Computed values

compound, space group, theory, result
RhV6Si, "Pm-3, #200", r²SCAN, mean net atomic charge of V from Bader analysis 0.58 e; mean net atomic charge of Rh from Bader analysis -2.03 e; mean net atomic charge of Si from Bader analysis -1.46 e
Ga2InSr2, "P4/mbm, #127", r²SCAN, mean net atomic charge of Sr from Bader analysis 1.29 e; mean net atomic charge of In from Bader analysis -0.75 e; mean net atomic charge of Ga from Bader analysis -0.91 e
ZrVP3O12, "R3c, #161", r²SCAN, mean net atomic charge of Zr from Bader analysis 2.84 e; mean net atomic charge of V from Bader analysis 2.48 e; mean net atomic charge of P from Bader analysis 3.92 e; mean net atomic charge of O from Bader analysis -1.42 e
Au2V3, "I4/mmm, #139", r²SCAN, mean net atomic charge of V from Bader analysis 0.48 e; mean net atomic charge of Au from Bader analysis -0.71 e